Computed values

Compound & Space group & Case & Method & Remark & Result \\
\hline
amorphous In-Ga-Zn-O (In:Ga:Zn = 1:1:4) & - & In atom (bonded to 5 O; 3.00 Å from the defect) at interstitial H (charge +1; as a hydroxyl; nearest metals Zn at 2.4 Å, Ga at 2.5 Å, Zn at 2.7 Å, Zn at 2.7 Å and Zn at 2.7 Å) & r²SCAN & not checked against measurements; a learned potential made the glass; includes a lasting rearrangement of the glass; without the cell's charged background, about 0.2 eV higher per unit of positive charge; with the core hole its sign may differ & initial-state ΔBE(In 1s) vs. the In mean in the defect-free film -0.17 eV; change in the atom's initial-state In 1s binding energy on introducing the defect 0.07 eV \\
InAs & P6₃mc & T2 (I3) stacking fault on (0001) & HSE06 on r²SCAN geometries & not checked against measurements & fault energy per unit area -27.6 mJ/m² \\
amorphous In-Ga-Zn-O (In:Ga:Zn = 4:2:3) & - & Zn atom (neighbours O at 1.85, 1.90 and 1.95 Å; nearest metal Zn at 3.03 Å; 2.69 Å from the defect) at an O vacancy (charge +2; the missing O was bonded to 2 In, 1 Ga and 1 Zn; nearest metals Ga at 2.1 Å, In at 2.4 Å, In at 2.5 Å, Zn at 2.7 Å and In at 3.0 Å) & LAK on r²SCAN geometries & such values missed their lab check; a learned potential made the glass & ⁶⁷Zn NQCC (C_Q) 55.2 MHz; quadrupolar asymmetry parameter ηQ 0.35 \\
amorphous SiO2 with 4.1 OH per nm² & - & reaction [CHO2]* + Hf(NMe2)4 → NMe2* + [CHO2]Hf(NMe2)3 (Hf(NMe2)4 = tetrakis(dimethylamido)hafnium) at a full inhibitor layer of HCOOH (bound by HCOOH + OH* → CHO2* + H2O; 4.1 per nm²), 1.45 nm² cell, gas at 10 Pa & transition-state theory on r²SCAN+rVV10 & not checked against measurements; an unconfirmed saddle; one patch of a glass that a learned potential made; the slab has a lower form; with estimated vibrations & log10 of the net rate per site in s⁻¹ at 150 °C, for this reaction in the absence of competing ones -8.5; log10 of the net rate per site in s⁻¹ at 250 °C, for this reaction in the absence of competing ones -8.0; log10 of the net rate per site in s⁻¹ at 350 °C, for this reaction in the absence of competing ones -7.5 \\
bixbyite In2O3 & Ia-3 & S on O's site, charge +1, spin 1/2, about C1 symmetry, nucleus: In with 6 O at 2.12 to 2.25 Å, 3.57 Å from the atom with the most spin & HSE06 & this charge is never the stable one; the isotropic part lacks core polarization & ¹¹⁵In isotropic hyperfine constant -52.3 MHz; axial component of the ¹¹⁵In hyperfine tensor, (A∥ − a_iso)/2 -1.38 MHz \\
NiSi & Pnma & nitrogen hopping between interstitial positions, highest saddle point along the three-dimensional migration path, N adjacent to 2 Si and 2 Ni & r²SCAN & - & partial charge on nitrogen from Bader analysis -2.00 e; V_Bader(N) 11.0 Å^3 \\
isolated neutral S–Ag diatomic system & - & state: lowest found, energy reference: free atoms & scalar-relativistic CCSD(T) & not checked against measurements & pair interaction energy at an interatomic distance of 0.25 Å 8060.4 eV; pair interaction energy at an interatomic distance of 0.3 Å 5360.3 eV; pair interaction energy at an interatomic distance of 0.35 Å 3719.0 eV; pair interaction energy at an interatomic distance of 0.4 Å 2598.7 eV; pair interaction energy at an interatomic distance of 0.45 Å 1863.3 eV; pair interaction energy at an interatomic distance of 0.5 Å 1372.9 eV \\
Ru (0001), bare & - & (cyclopentadienyl)tris(dimethylamido)hafnium adsorbed on a full inhibitor layer of 2,2,6,6-tetramethyl-3,5-heptanedione (enol) (bound by Hthd → C11H19O2* + ½ H2; 1.9 per nm²), less one molecule per cell,, lateral cell area 1.57 nm², under 10 Pa of gas & transition-state theory on optB88-vdW//r²SCAN+rVV10 & not checked against measurements; with estimated vibrations & lg θeq for molecular adsorption at 250 °C, with no reactions considered 0.0 \\
gaseous TaCl4(SMe)⁻ & - & doublet, anion of: tetrachloro(methanethiolato)tantalum & ωB97X-D3(BJ) & - & Hirshfeld charge q(Ta) 0.38 e; lowest Hirshfeld (stockholder) charge at any one chlorine centre -0.33 e; most positive Cl net atomic charge by Hirshfeld partitioning -0.25 e; Hirshfeld charge on the methanethiolato ligand -0.24 e; unpaired spin population on tantalum from Hirshfeld analysis 0.76; lowest Hirshfeld spin population on a single Cl atom 0.01 \\
InGaZnO₄ (amorphous, quench rate = 3 K/ps) & - & O atom (bonded to 2 In and 1 Ga at 1.82 to 2.21 Å), pristine structure from quench run 2 & HSE06 on r²SCAN geometries & such values missed their lab check; a learned potential made the glass & electric quadrupole coupling constant C_Q of the O-17 nucleus 4.97 MHz \\
excess Cu atom in non-crystalline HfSiO₄ & - & electron chemical potential at midgap & PBEsol on r²SCAN geometries & not checked against measurements; a learned potential made the glass & ground-state charge state 1 e \\
the reaction C2H2* → 2 CH* on Rh(111) precovered with 4.0 I per nm² & - & 1.01 nm² cell & r²SCAN+rVV10//rev-vdW-DF2 & the same calculation in rev-vdW-DF2 missed its lab check on clean surfaces' barriers; only an estimate, as no saddle converged; the slab's lower magnetic state isn't used & barrier height from the adsorbed reactant to the transition state 0.45 eV; reverse barrier height, Eb,rev, from products at infinite separation on the surface 1.03 eV \\